| formula | space group | method | total magnetic moment per atom [μ_B/atom] |
|---|---|---|---|
| AgBr | P-3m1, #164 | HSE06 hybrid DFT | 0.00 |